elementary step SiCl3OH* + * → SiCl3* + OH* on tetragonal WSi2(112) with Si termination / RPBE//rev-vdW-DF2 (remark: not checked against measurements) / reaction energy with each species adsorbed separately: -1.09 eV
reaction of adsorbed TiI4 with adsorbed AlCl2 to give adsorbed AlCl2I and adsorbed TiI3 on Al-terminated γ-TiAl(110) / optB88-vdW//rev-vdW-DF2 (remark: this method puts whole depositions too far uphill; an adsorbed state has a lower form, perhaps behind a barrier) / reaction energy with each species adsorbed separately: -1.37 eV
CH3CCHCCH* → CH3CCH* + CHC* on Si-terminated NiSi2(111) / optB88-vdW//rev-vdW-DF2 (remark: not checked against measurements) / reaction energy with each species adsorbed separately: 1.31 eV
Si(001)-(2×1):H surface, apart from the reacting sites, reaction SiH2Cl* + H* → SiH2* + HCl(g) (elimination from an adsorbed fragment; the group's Cl leaves with the other site's H, and its Si atom bonds to that site) at neighbouring atoms of two dimers in one row (Ge-SiH2Cl and Ge-H), periodic surface cell, 2.36 nm² / ωB97M-V//r2SCAN+rVV10 with a CCSD(T) cluster correction (remark: not checked against measurements) / ΔE_rxn (separated products): 1.91 eV / ΔE_r to the adsorbed product state, prior to desorption: 1.71 eV / desorption energy of the volatile product: 0.20 eV
Si(100)-(2×1) surface with every surface dimer terminated by one F per atom, etch step (*Si)2GeF2 → the surface without it + GeF2(g) (GeF2 leaving; once the site has reacted with 1 F2; Ge in place of the reacting Si atom), 1.18 nm^2 surface supercell / r2SCAN+rVV10 (remark: not checked against measurements) / reaction energy with the products still adsorbed: 1.86 eV
clean C54-TiSi2(001), reaction Ru(dmpd)2 → Ru(dmpd)* + dmpd* (with further changes of bonds; Ru(dmpd)2 = bis(2,4-dimethylpentadienyl)ruthenium), simulation cell cross-section 1.57 nm² / RPBE//r2SCAN+rVV10 (remark: not checked against measurements; other bonds change too; the slab has a lower form) / adsorbed-product state energy with respect to the isolated reactants (with annealing of the surface): -0.71 eV
amorphous hydrogenated silicon carbide (a-SiC:H) containing 42 at.% hydrogen (Si40C44H60 model), reaction Si-H + H2O → Si-OH + H2 of one molecule with one Si-H bond, one 1.48 Å bond sampled as typical, leaving H initially bonded to 1 Si, attacked Si lying 1.48 Å from its H neighbour and 1.87, 1.89 and 1.90 Å from its three C neighbours / r2SCAN+rVV10 (remark: this method missed its lab check on reaction energies; the glass is a bond-switching model) / ΔE_rxn (vs. free molecule + empty glass, by-product removed to the gas phase, negative = favourable): -0.75 eV
Ru(10-11): cyclo[CH2CH2CH2CH2CH2CH2]* → cyclo[CH2CH2CH2CH2CH2CH]* + H* / RPBE//rev-vdW-DF2 (remark: not checked against measurements) / reaction energy with each species adsorbed separately: 0.28 eV
non-crystalline SiO2 with 4.1 surface OH groups per square nanometer, reaction O-H* + SiH(NMe2)3 → O-SiH(NMe2)2* + HNMe2 (SiH(NMe2)3 = tris(dimethylamino)silane) at a full inhibitor layer of (dimethylamino)trimethylsilane (bound by SiMe3(NMe2) + H* → SiC3H9* + C2H7N; 2.8 per nm²), less one molecule per cell,, simulation cell cross-section 1.45 nm² / rev-vdW-DF2//r2SCAN+rVV10 (remark: not checked against measurements; one patch of a glass that a learned potential made; the slab has a lower form) / reaction energy to the fully separated products, referenced to the separated reactants: -0.79 eV
the reaction SiH4* + F* → SiH3* + HF* on Si-terminated TaSi2(10-12) / r2SCAN+rVV10//rev-vdW-DF2 (remark: not checked against measurements) / reaction energy with each species adsorbed separately: 0.96 eV
Rh(211): cyclo[C(O)CCHCH2CCHCHCH2]* → cyclo[C(O)CCHCHCCHCHCH2]* + H* / RPBE//rev-vdW-DF2 (remark: not checked against measurements) / reaction energy with each species adsorbed separately: -0.13 eV
non-crystalline Al2O3 with 7.2 surface OH groups per square nanometer, reaction [C2F3O2]* + MoO2Cl2 → Cl* + [C2F3O2]MoO2Cl* at a full inhibitor layer of CF3COOH (bound by CF3COOH + OH* → C2O2F3* + H2O; 3.6 per nm²), simulation cell cross-section 1.11 nm² / rev-vdW-DF2//r2SCAN+rVV10 (remark: not checked against measurements; a chelated product may be lower; one patch of a glass that a learned potential made; other bonds change too; the slab has a lower form) / reaction energy from the separated reactants to the adsorbed products: 0.51 eV
reaction CuCl* + SiH3* → Cu* + SiH3Cl* on Cu(111) / optB88-vdW//rev-vdW-DF2 (remark: this method puts whole depositions too far uphill) / reaction energy with each species adsorbed separately: 0.61 eV
otherwise clean Ge(001)-2×1, reaction BH2* → BH* + H* (decomposition of an adsorbed fragment; the group's H moves to a surface Ge atom that is three or more bonds from its site, and its B atom bonds to a surface Ge atom that is two bonds from its site) at the two atoms of one dimer (Ge-BH2 and Ge-H), 2.56 nm² cell / rev-vdW-DF2//r2SCAN+rVV10 (remark: not checked against measurements; the surface rearranged as it relaxed) / E_rxn to the product, at the best site located: 0.23 eV
dissociation of adsorbed Al(CH3CH(CH3)O)(CH3) into adsorbed Al(CH3CH(CH3)O) and CH3 on Al-terminated Al3Ti(110) / rev-vdW-DF2 (remark: this method puts whole depositions too far uphill) / reaction energy with each species adsorbed separately: 1.01 eV
AlCl* + H* → Al* + HCl* on the W(110) surface / rev-vdW-DF2 (remark: this method puts whole depositions too far uphill) / reaction energy with each species adsorbed separately: 2.21 eV